First-principles data

| Formula | Space group | Theory | Average distance from Ho to its 6 nearest neighbors [Å] | Average distance from Y to its 6 nearest neighbors [Å] |
|---|---|---|---|---|
| monoclinic Y$_{2}$HoCs$_{3}$Se$_{6}$ | #12 | GGA-PBEsol | 2.862 | 2.868 |